Calculated properties

Q: What does transition-state theory on r2SCAN+rVV10 give for a lone Ta adatom at a square-microfaceted A step on Ir(111) (remark: this method missed its lab check on barriers; the prefactor is assumed, and may be tenfold off)?
A: The rate per path of descending the step by exchange (25 °C) is 90 s⁻¹, the rate per path of descending the step by exchange (100 °C) is 11000 s⁻¹, the rate per path of descending the step by exchange (250 °C) is 2.8e+06 s⁻¹ and the rate per path of descending the step by exchange (400 °C) is 6e+07 s⁻¹.

Task: estimate the transition-state theory on PBEsol with r2SCAN+rVV10's prefactor result for a single Mn adatom at a close-packed step of Al(100) (remark: the same calculation in r2SCAN+rVV10 missed its lab check on barriers; the adatom is metastable, as it's lower once it enters or rearranges the surface; the prefactor is assumed, and may be tenfold off; only a scale, as the barrier is under 3 kT).
Answer: rate per path of descending the step by exchange (250 °C) 4.3e+11 s⁻¹ and rate per path of descending the step by exchange (400 °C) 7.3e+11 s⁻¹